Computed values

According to r2SCAN, Ga$_\text{B}$ in AlB$_{3}$N$_{4}$ (#215) (on 1 of 12 sublattice sites) has a substitutional energy of 1.67 eV.

At the r2SCAN+SOC level, Zn$_\text{Li}$ in LiCuAl$_{2}$Se$_{4}$ (#82) (on 1 of 8 sublattice sites) (remark: doubtful) shows a substitutional energy of 3.09 eV.

At the PBEsol level, Fe$_\text{Ge}$ in quartz-type GeO$_{2}$ (on 1 of 9 sublattice sites) (remark: doubtful: two programs disagree under PBEsol) shows a substitutional energy of 2.60 eV.

According to MACE-MPA-0 (machine-learned potential), Y$_\text{Zr}$ in ZrTa$_{2}$SiC$_{4}$ (#156) (on 1 of 4 sublattice sites) has a substitutional energy of 0.72 eV.

According to HSE06, Ga$_\text{Cu}$ in 3R delafossite YCuO$_{2}$ (on 1 of 13 sublattice sites) has a substitutional energy of 0.49 eV.

According to PBEsol, Cu$_\text{Pt}$ in La$_{3}$Pt$_{2}$Zn$_{4}$ (#12) (on 1 of 6 sublattice sites) has a substitutional energy of 1.78 eV.

At the PBEsol level, Co$_\text{Rh}$ in CrRh (#123) (on 1 of 16 sublattice sites) shows a substitutional energy of 0.22 eV.

At the HSE06 level, Ta$_\text{Ti}$ in LiNbO3-type MgTiO$_{3}$ (on 1 of 8 sublattice sites) (remark: doubtful: it includes the strain energy of another functional's geometry) shows a substitutional energy of 2.08 eV.

At the rev-vdW-DF2 level, Li$_\text{Ga}$ in Ca$_{3}$Ir$_{2}$Ga (#167) (on 1 of 4 sublattice sites) (remark: doubtful: it includes the strain energy of another functional's geometry) shows a substitutional energy of 1.63 eV.

At the PBEsol level, Ag substituting for Zn (site 2 of 5) in Ca2NiZn7 (C222) (1 in 21) (remark: doubtful) shows a substitutional energy of 0.15 eV.

According to PBEsol, S$_\text{O}$ (2-fold site) in WInO$_{4}$ (#14) (on 1 of 16 sublattice sites) has a substitutional energy of 3.56 eV.

At the r2SCAN+D3(BJ) level, W$_\text{Re}$ in LiBa$_{2}$ReN$_{4}$ (#11) (on 1 of 4 sublattice sites) shows a substitutional energy of 0.90 eV.

According to SevenNet-l3i5 (machine-learned potential), Sb$_\text{Se}$ (site 4 of 4) in Mg$_{3}$Pb$_{4}$S$_{3}$Se$_{4}$ (#8) (on 1 of 12 sublattice sites) has a substitutional energy of 1.80 eV.

According to PET-OMat-S (machine-learned potential), Sn$_\text{Si}$ in Rh$_{2}$Si (#62) (on 1 of 8 sublattice sites) has a substitutional energy of 1.67 eV.

At the optB88-vdW level, I$_\text{Te}$ (next to 3 K, 1 Sc and 2 Y) in K$_{2}$YScTe$_{4}$ (#10) (on 1 of 16 sublattice sites) (remark: doubtful: it includes the strain energy of another functional's geometry) shows a substitutional energy of -0.04 eV.

At the PBEsol level, Mn$_\text{Si}$ in Zn$_{2}$SiO$_{4}$-V (#74) (on 1 of 4 sublattice sites) shows a substitutional energy of 4.32 eV.